Simulation summary

We ran r2SCAN on an O atom (bonded to 3 Ga; 2.78 Å from the defect) at interstitial H (charge -1; as a hydroxyl; nearest metals Ga at 2.4 Å, Ga at 2.4 Å, Zn at 2.6 Å, Zn at 3.1 Å and Zn at 3.1 Å) in amorphous InGaZnO4 (remark: such values missed their lab check; a learned potential made the glass; metals trap two of the electrons, and in HSE06 such forms are almost never as stable as charge +1; includes a lasting rearrangement of the glass) and found that its ¹⁷O quadrupolar coupling constant C_Q is 6.24 MHz and its electric-field-gradient (EFG) asymmetry η is 0.40.